detailed balance with unit sticking on r²SCAN+rVV10//rev-vdW-DF2 gives adsorbed Al(C2H5)2Cl on Al/Ni-terminated NiAl(110) (remark: the same calculation in rev-vdW-DF2 missed its lab check on binding energies) a log10 of the desorption rate constant in s⁻¹ (200 °C) of 2.3.